Computed values

| compound | symmetry | theory | net moment [μB per atom] |
|---|---|---|---|
| RbBa3(N3)Te3 | P2/m | r²SCAN | 0.0 |
| ScHfV2Si2 | P-3m1 | r²SCAN | 0.0 |